At the CCSD(T)//PBE0-D3(BJ) level, the gas-phase reaction AsH2(NHtBu) → AsH2(NH2) + Me2C=CH2 (remark: not checked against measurements) shows a reaction enthalpy at 298 K of 69.2 kJ/mol.

At the CCSD(T)//ωB97X-D3(BJ) level, TiBr4 + BH3 → TiHBr3 + BH2Br (gas-phase ligand exchange) (remark: not checked against measurements) shows a reaction enthalpy at 298 K of 89.8 kJ/mol.